Computed values

CuAuO2 in I4122 was studied in HSE, where its electronic DOS in a window of about ±0.4 eV centered on the Fermi energy equals 0.157 states/eV per atom. Within mBEEF, a V_{C}^{0} center (site 2 of 2) in trigonal Nb2CN in No. 156 (32-atom simulation cell, with respect to the elemental phases) (remark: doubtful: it includes the strain energy of another functional's geometry) is found to have an E_form of 0.97 eV. Within HSE, a (110) film of MgIr8 (t_film ≈ 12 Å, surface ∥ parent {100}_cubic, outermost Ir → Co) (remark: doubtful) is found to have a vacuum work function of 3.38 eV. Within r²SCAN, a Mg_{Na} center (next to 3 As, 1 Li and 2 Na) in monoclinic ordered CsNa1.5Li0.5As in No. 6 (substituted fraction x = 1/12) is found to have a ΔE_sub of 0.46 eV. Within LDA, a neutral Hg vacancy in Hg2SiTe4 in I-42m (35-atom cell, from the pure elements) (remark: doubtful: it includes the strain energy of another functional's geometry) is found to have an E_form of 1.78 eV. orthorhombic TiSnSi2O8 in No. 47 was studied in GGA-PBEsol, where its harmonic mean of the directional hole effective masses equals 1.729 m_0, its G_Hill equals 124.4 GPa, its VRH-averaged elastic modulus E equals 317.6 GPa, its highest zone-center phonon frequency of the computed cell equals 904.6 1/cm, its ν_H equals 0.276 and its longitudinal sound velocity v_l (polycrystalline) equals 8.960 km s⁻¹. Within GGA-PBEsol, tetragonal CdSn3Se4(110) surface in No. 123 (11.8 Å thick) is found to have a specific surface energy of 0.22 J m-2. Within GGA-PBEsol, monoclinic ScIn3Al3N7 in No. 8 is found to have a heat of formation of -0.84 eV per atom.